DFT results

Q: What does MEAM (force field) give for Al$_{4}$Ni$_{3}$Ti (I4/mmm) (remark: doubtful: it relaxed to a cell whose proportions differ from the given one's by over 8%)?
A: The mean atomic volume is 13.4 Å³ per atom.

Q: What does HSE06+D3(BJ) give for 3R-MoS2 (R3m)?
A: The computed largest energy gap near the Fermi level is 1.396 eV and the computed energy gap between occupied and unoccupied states is 1.396 eV.

Task: estimate the r2SCAN+D4 result for a (11$\bar{2}$0)-oriented surface of Zn$_{2}$HgCd$_{2}$Se$_{5}$ (R3m) (film thickness 4.2 Å).
Answer: electron affinity χ 3.75 eV

Q: What does GGA-PBEsol give for the (11-20) surface of Sn3Ge4C (P3m1) (4.0 Å film)?
A: The workfunction is 4.40 eV.

Q: What does r²SCAN give for the point defect Cl$_{O}$ in WK$_{3}$O$_{3}$F$_{3}$ (R3) (1 in every 9 substituted) (remark: doubtful: the result may have an error that comes from the set-up or the analysis)?
A: The largest on-site spin moment is 0.424 Bohr magnetons.

Task: estimate the rev-vdW-DF2 result for the point defect Au$_{Cu}^{0}$ (next to 1 Au, 1 In and 6 Sn) in Sn$_{6}$InCu$_{3}$Au$_{2}$ (R$\bar{3}$) (24 atoms per supercell).
Answer: average DOS within approximately ±0.4 eV of the Fermi level 0.376 states/eV per atom

Task: estimate the HSE result for the point defect Pd$_{Cu}$ in ZnCu$_{2}$Y$_{3}$Mg$_{3}$ (P31m) (1 in every 6 substituted).
Answer: average DOS within approximately ±0.4 eV of the Fermi level 0.588 states/eV per atom

Task: estimate the GGA-PBEsol result for the (110) surface of Ti4CrN5 (I4/mmm) (8.4 Å film) (remark: not the ground state).
Answer: computed E$_{gap}$ 0.00 eV

Q: What does HSE give for CuAlSSe (Cc)?
A: The computed E$_{gap}$ is 2.67 eV.

Q: What does vdW-DF-cx give for the point defect K$_{Ba}$ in Al$_{7}$ZnBa$_{2}$ (P$\bar{4}$m2) (1 in every 8 substituted)?
A: The average DOS within approximately ±0.4 eV of the Fermi level is 0.320 states/eV per atom.

Task: estimate the r²SCAN result for a (010)-oriented surface of HgCuO$_{2}$ (C2/m) (film thickness 4.5 Å).
Answer: largest on-site spin moment 0.290 Bohr magnetons

Experiment gives BaSi2 (Pnma) a band gap of 1.3 eV (orthorhombic, BaSi2 type, 300 K, indirect; one of two listed values).
Q: What does TASK give for orthorhombic BaSi$_{2}$?
A: The computed largest energy gap near the Fermi level is 1.421 eV and the computed energy gap between occupied and unoccupied states is 1.421 eV.

Task: estimate the HSE result for a (100)-oriented surface of Nb$_{2}$Zr$_{3}$N$_{5}$ (C2/m) (film thickness 18.4 Å).
Answer: workfunction 4.60 eV

Task: estimate the TPSS result for the point defect Ir$_{Si}$ in reidite (ZrSiO$_{4}$) (I4$_{1}$/a) (25% Ir doping).
Answer: total magnetic moment per cell 1 Bohr magnetons and largest on-site spin moment 0.620 Bohr magnetons

Q: What does r²SCAN give for the point defect V$_{Ti}^{0}$ in Cu$_{4}$RhTi (F$\bar{4}$3m) (24 atoms per supercell)?
A: The average DOS within approximately ±0.4 eV of the Fermi level is 0.608 states/eV per atom.

Task: estimate the r2SCAN+SOC result for a (11$\bar{2}$0)-oriented surface of InHf$_{4}$C$_{2}$As (P$\bar{6}$m2) (film thickness 5.0 Å).
Answer: workfunction 3.81 eV

Q: What does HSE give for a (010)-oriented surface of ZnMgS$_{2}$ (Pmc2$_{1}$) (film thickness 13.5 Å)?
A: The electron affinity χ is 2.92 eV.

Task: estimate the GGA-PBEsol result for Mn2AlGaGe2 (Imma).
Answer: average DOS within approximately ±0.4 eV of the Fermi level 0.545 states/eV per atom, spin polarization near the Fermi level -42.11 %, Voigt–Reuss–Hill shear modulus 65.77 GPa, VRH-averaged elastic modulus E 170.1 GPa, frequency of the highest optical mode at Γ in the computed cell 348.3 cm⁻¹ and largest on-site spin moment 1.704 Bohr magnetons

Q: What does r²SCAN give for the point defect Mo$_{In}$ in tetragonal InAgS$_{2}$ (1 in every 8 substituted)?
A: The lattice constant a is 5.861 Å, the lattice constant c is 11.33 Å, the average distance from the dopant site to its 4 nearest neighbors is 2.317 Å and the ΔV$_{atom}$/V$_{atom}$ is -1.085 %.

Q: What does r2SCANh give for ilmenite-type MnNaCl$_{3}$?
A: The largest on-site spin moment is 4.555 Bohr magnetons.

Q: What does GGA-PBEsol give for Cs4Au2AsP (Amm2)?
A: The electron effective mass is 0.38 mₑ.

Q: What does r²SCAN give for a (11$\bar{2}$0)-oriented surface of Zr$_{3}$YC$_{2}$S$_{2}$ (P3m1) (film thickness 3.4 Å)?
A: The γ$_{surf}$ is 1.64 J m⁻².

Q: What does mTASK give for a (10$\bar{1}$0)-oriented surface of Al$_{3}$PdNb$_{2}$ (P6$_{3}$/mmc) (film thickness 13.5 Å)?
A: The workfunction is 3.65 eV.

Q: What does BLYP give for a neutral Rh vacancy in Ca2RhGeSn (C2/m) (30-atom cell)?
A: The average DOS within approximately ±0.4 eV of the Fermi level is 0.514 states/eV per atom.

Task: estimate the HSE06+D3(BJ) result for Sn3S4Te2 (C2/m).
Answer: enthalpy of formation -0.41 eV atom⁻¹

Task: estimate the GGA-PBEsol result for the point defect O$_{N}$ (site 3 of 5) in AlGa$_{5}$N$_{5}$As (Cm) (1 in every 15 substituted).
Answer: substitutional energy -1.06 eV

Task: estimate the GGA-PBEsol result for V4InC2Sb (P-6m2).
Answer: mean atomic volume 13.1 Å³ per atom

Q: What does PET-OMat-S (machine-learned potential) give for Ta$_{6}$VHf$_{2}$C$_{6}$ (Immm)?
A: The Voigt–Reuss–Hill shear modulus is 114.2 GPa, the VRH-averaged elastic modulus E is 291.8 GPa, the frequency of the highest optical mode at Γ in the computed cell is 713.5 cm⁻¹, the excess enthalpy over a mechanical mixture of Immm HfTa$_{2}$C$_{2}$ and Immm VTa$_{2}$C$_{2}$ is 34.91 meV per atom, the Poisson's ratio (Voigt–Reuss–Hill average) is 0.278 and the isotropic aggregate V$_{P}$ is 5.331 km s⁻¹.

Q: What does r²SCAN give for Nb$_{4}$ScLu$_{3}$Si$_{4}$ (I4mm)?
A: The average DOS within approximately ±0.4 eV of the Fermi level is 0.707 states/eV per atom and the excess enthalpy over a mechanical mixture of P4/nmm ScNbSi and P4/nmm LuNbSi is 2.755 meV per atom.

Q: What does r²SCAN give for a (110)-oriented surface of NiCo$_{2}$Y$_{3}$ (P4/mmm) (film thickness 7.0 Å)?
A: The average nearest-neighbor distance is 2.846 Å, the extent of the slab's atomic coordinates along the surface normal is 4.822 Å and the shortest interatomic distance is 2.732 Å.

Q: What does MACE-MPA-0 (machine-learned potential) give for Ru3Rh3Co (R3m)?
A: The Voigt–Reuss–Hill shear modulus is 161.8 GPa, the VRH-averaged elastic modulus E is 407.5 GPa, the elastic stiffness c11 is 542.9 GPa, the elastic stiffness c12 is 182.0 GPa, the elastic stiffness c13 is 141.6 GPa and the elastic stiffness c33 is 526.6 GPa.

Q: What does HSE give for the (11-20) surface of Pd2Ga2Al (P-3m1) (8.4 Å film) (remark: doubtful)?
A: The average DOS within approximately ±0.2 eV of the Fermi level is 0.336 states/eV per atom.